Calculated properties

IrH(PF3)_ad → Ir(PF3)_ad + H_ad on IrSi (011) (Si-terminated, axes b < a < c) by rev-vdW-DF2 => dTS(Ir-H), breaking bond 2.53 angstrom, magnitude of the imaginary frequency at the transition state in the rigid-slab approximation 185 cm-1, total net Bader charge of the adsorbed species in the TS geometry -0.73 e, E_ZPE(TS) − E_ZPE(IS) -0.05 eV